Computed values

Formula; Symmetry; Case; Functional; Remark; Substitution energy [eV]
SiSTe; P-1; Pb substituting for Si, 1 in 12; vdW-DF-cx; doubtful: it includes the strain energy of another functional's geometry; 0.9
Rb2TiF5; P4/mmm; substitutional tin on the titanium site, substitution level 1/4; WC; -; 4.1
Co2AlSi2; P-3m1; substitutional arsenic on the aluminum site, substitution level 1/6; SOGGA; -; 1.0
CoCu7; P2/m; substitutional nickel on the copper site (site 4 of 5), substitution level 1/28; PBEsol; -; 0.0
Mg3Cd4S6Se; Cm; Au substituting for Cd (site 1 of 4), 1 in 8; PBEsol; -; 2.1
Cu2ZnSiS2Te2; C2; substitutional arsenic on the sulfur site, substitution level 1/8; r²SCAN+D3(BJ); doubtful; 1.4
Ba2Pd6BAs; R-3m; substitutional fluorine on the boron site, substitution level 1/4; r²SCAN; -; -2.0
YInSe3; R3m; As substituting for Se (next to 1 In), 1 in 21; r²SCAN+D3(BJ); -; 2.5
Ba2YB2O6Cl; P2_1/m; substitutional lanthanum on the yttrium site, substitution level 1/4; PBEsol; -; 0.6
Ti3Al; P6_3/mmc; substitutional lead on the titanium site, substitution level 1/18; PBEsol; -; 0.9
3C-SiC; -; substitutional cadmium on the silicon site, substitution level 1/27; r²SCAN; -; 6.0
MgCdIn4O8; C2/m; substitutional lead on the indium site (6-fold site), substitution level 1/8; HSE06; -; 2.9
La4PtSeS2; P2/m; substitutional nitrogen on the sulfur site (site 1 of 2), substitution level 1/8; vdW-DF-C09; doubtful: it includes the strain energy of another functional's geometry; 1.8
cubic RbCdF3; Pm-3m; substitutional silver on the cadmium site, substitution level 1/7; HSE06; doubtful: it includes the strain energy of another functional's geometry; 3.7
InGa3PAs3; P3m1; substitutional sulfur on the phosphorus site, substitution level 1/4; r²SCAN; -; 0.3
ordered HgSe0.5Te0.5; P-4m2; substitutional bromine on the selenium site, substitution level 1/8; PBEsol; -; -0.2
Al2BAs3; I-4m2; Zn substituting for B, 1 in 5; LDA; doubtful: it includes the strain energy of another functional's geometry; -1.4
ordered Cd0.25Hg0.75Te; R3m; substitutional lithium on the mercury site (site 2 of 3), substitution level 1/12; HSE06; doubtful: it includes the strain energy of another functional's geometry; -0.6
Ti2Pd3In; P-3m1; substitutional scandium on the titanium site (next to 3 In, 8 Pd and 3 Ti), substitution level 1/12; GAM; -; -0.8
Sr4IrO6; R-3c; substitutional lead on the iridium site, substitution level 1/4; LDA; doubtful: it includes the strain energy of another functional's geometry; 0.8
benitoite-type BaSi4O9; -; substitutional lithium on the silicon site (6-fold site), substitution level 1/8; r²SCAN+rVV10; -; 10.8
B6PAs3Sb2; P3m1; substitutional selenium on the arsenic site (site 1 of 3), substitution level 1/12; PET-OMat-S (machine-learned potential); -; 1.3
Sc4Rh2PdZn; R-3m; substitutional tantalum on the scandium site (next to 1 Pd, 4 Rh and 3 Zn), substitution level 1/16; r²SCAN; -; 1.4
Ge5Si7; P-4m2; substitutional tin on the silicon site (site 1 of 4), substitution level 1/28; MS0; doubtful: it includes the strain energy of another functional's geometry; 0.5